Simulation summary

According to r²SCAN ΔSCF on r²SCAN+rVV10 geometries, a surface Zr atom (bonded to 6 O, and to O of the adsorbate; 1.7 Å below the adsorbate-free surface's top heavy atom) beside intact adsorbed acetone on hydroxylated monoclinic ZrO2 (-111) facet with 4.5 μ-OH groups per nm² (surface coverage 0.75 nm⁻²) (remark: its lab check passed, but had no case like this; a bond of the surface opens; less sure for a transition metal in a compound) has a Zr 3d5/2 binding energy shift relative to the substrate peak of -0.13 eV, an initial-state part of BE(Zr 3d5/2) − BE(substrate Zr 3d5/2) of -0.22 eV and a core-hole screening contribution to the Zr 3d5/2 BE shift relative to the substrate signal of 0.09 eV.